- VNiCoSi$_3$ in I2$_1$2$_1$2$_1$: r2SCAN+rVV10 (remark: doubtful: the gap is so narrow that the bands may be inverted) mean electron mass 0.50 electron masses